DFT results

CoSi2 [Fm-3m], CaF2-type, under pure shear stress on (001) along [100] | r2SCAN meta-GGA | lowest Christoffel eigenvalue ρv² over all propagation directions at 7% shear strain: 22.4 GPa
interstitial H near the interface of amorphous HfO2 on amorphous InGaZnO4, 5.4 Å into the amorphous InGaZnO4 from interface 2, bonded to 1 O at charge +1, bonded to 1 O at charge -1, Fermi level at the VBM of amorphous InGaZnO4, against H2 molecules | HISS (remark: one site in one model; the H stays a proton, with its electrons on the stack's own atoms; not checked against measurements) | E_f (q = 0): 0.45 eV | E_f (q = -1): 3.66 eV
gaseous AlH, name: aluminium monohydride | CCSD(T)//ωB97X-D3(BJ) (remark: not checked against measurements; more diffuse functions might bind the anion more) | electron affinity E(optimized neutral) − E(optimized anion): 0.21 eV | VDE (anion): 0.20 eV
gas-phase dissociation V(NMe2)3 → V(NMe2)2 + NMe2 | r2SCAN-D4//ωB97X-D3(BJ) (remark: not checked against measurements) | bond dissociation energy (BDE) at 0 K: 3.02 eV
β-Si3N4(0001) with 6.0 NH2 and 6.0 NH per nm², band of the wag of NH2 bonded to Hf and Si (the lower in wavenumber of 2 such; one mode per cell) at the reacting site after the step N-HfCl3* + NH3 → N-HfCl2(NH2)* + HCl (earlier: HfCl4 binds at N-H and loses Cl as HCl), 1.5 nm² cell | DFT (PBEsol) (remark: not checked against measurements; the product may have lower forms; rough, from few k-points) | integrated IR absorption intensity per cell, summed over both in-plane polarisations: 260 km/mol
Si3Ge (space group P-4m2) with 4.17% of the Si atoms replaced by B (1.5×10²¹ cm⁻³), ordered alloy, periodic array of neutral dopants, site beside 4 Si, at the undoped r2SCAN lattice, site symmetry -42m, no spin-orbit coupling | LAK on r2SCAN geometries (remark: not checked against measurements; another form is close in energy, and other methods may prefer it) | Fermi level depth below the valence band maximum (undoped host, rigid-band approximation, same hole concentration): 0.422 eV | electronic density of states at E_F from the undoped band structure, held rigid with the same number of valence band holes: 6e+21 per eV per cm³
amorphous phase of In-Ga-Zn-O with 4:2:3 cation stoichiometry, O atom (neighbours Ga at 1.93 Å (which has 5 O), Zn at 2.02 Å (5 O), In at 2.24 Å (6 O), In at 2.26 Å (6 O)), undefected host, quenched structure no. 2 | r2SCAN meta-GGA (remark: not checked against measurements; a learned potential made the glass) | initial-state O 1s core-level binding energy shift relative to the O average in the defect-free film: -0.28 eV
isolated neutral N–Ti atom pair, energetically lowest electronic state obtained | scalar-relativistic r2SCAN | highest occupied one-electron energy level at an internuclear separation of 0.8 Å: -2.85 eV | highest occupied one-electron energy level at an internuclear separation of 0.9 Å: -2.86 eV | highest occupied one-electron energy level at an internuclear separation of 1 Å: -3.06 eV | highest occupied one-electron energy level at an internuclear separation of 1.1 Å: -3.32 eV | highest occupied one-electron energy level at an internuclear separation of 1.2 Å: -3.62 eV | highest occupied one-electron energy level at an internuclear separation of 1.3 Å: -3.92 eV
(001)-oriented monoclinic HfO2 between (001)-oriented Ti3AlC electrodes, Al atom (bonded to 1 O at 1.87 Å and 8 Ti at 2.76 to 3.04 Å; in the electrode's outer plane) in a stack | LAK ΔSCF on r2SCAN geometries (remark: atoms' shifts narrowly missed their lab check; one small model of the interface; the stack's own moments are left out; the frozen core made Al's shifts 12% off in test molecules) | shift in Al 2p binding energy from its average over the electrode's interior aluminum atoms: 0.44 eV
unsupported monoclinic θ-Al2O3(100) film (C2/m, 3 cation layers), indexed with a = 11.8 Å, b = 2.9 Å, c = 5.6 Å, no adsorbates | one-shot HSE06 on r2SCAN+rVV10 orbitals and geometries (remark: this method missed its lab check; the k-mesh can miss a band edge) | depth of the bulk valence band maximum below the higher of the two surface vacuum levels: 10.50 eV | bulk-referenced IP of the surface with the lower vacuum energy: 7.86 eV
bare amorphous InGaZnO4, surface O atom (bonded to Ga, and to C of the adsorbate; 0.3 Å above the adsorbate-free surface's top heavy atom) beside intact adsorbed C2H4, coverage 0.86 per nm² | HSE06 ΔSCF on r2SCAN+rVV10 geometries (remark: its lab check passed, but had no case like this; one small patch, and a learned potential made the glass; a bond of the surface opens) | oxygen 1s ionisation energy referred to the adsorbate-free surface's vacuum level after calibration against a single measured line: 536.51 eV | O 1s core-level shift with respect to the substrate line: 0.46 eV
gaseous Sn(tBu)(NMe2), name: (tert-butyl)(dimethylamido)tin | ωB97M-V//ωB97X-D3(BJ) | spin multiplicity of the ground state: 1